Computed values

Calculations on monoclinic CdMgS2SeZn (space group Cc) with LDA (remark: doubtful: it includes the strain energy of another functional's geometry) yield an E_mix (ref. Mg2CdS2Se and Zn2CdS2Se, both Cmc21) of 4.001 meV per atom.